compound  space group  method  bulk modulus B [GPa]
Mn$_2$FeNi  Pmm2, No. 25  DFT (PBEsol)  299
Sc$_3$CoAl$_3$Si$_2$  P$\bar{6}$2m, No. 189  DFT (PBEsol)  115
FePtNi  I4mm, No. 107  r2SCAN meta-GGA  214
Li₂Ga₂SeSTe₂  P1  DFT (PBEsol)  35
VMo  P4/nmm, No. 129  MACE-MPA-0 (machine-learned potential)  257
Ti2PdN  P63/mmc  DFT (PBEsol)  204
Cd$_3$PbS$_4$  Pm$\bar{3}$m, No. 221  HSE06 hybrid DFT  70
Zn2SeTe  P3m1  MACE-MPA-0 (machine-learned potential)  48
MoZrTa$_2$Si$_2$  Fmm2, No. 42  PET-MAD-S 1.6 (machine-learned potential)  159
InBi$_2$AsTa$_4$O$_{16}$  P1, No. 1  DFT (PBEsol)  117
Zr$_2$TiPt  P4/mmm, No. 123  DFT (PBEsol)  141
Ta2V4N3  C2/m  DFT (PBEsol)  287
Pb4Ge3Sn  P3m1  HSE06 hybrid DFT  39
Cs$_2$RbBi$_3$Te$_2$SSe$_3$  P1, No. 1  PET-OMat-S (machine-learned potential)  27
ZnSnBi2  R3m  DFT-LDA  42
Pb$_2$AlTaO$_6$  R$\bar{3}$, No. 148  MACE-MPA-0 (machine-learned potential)  166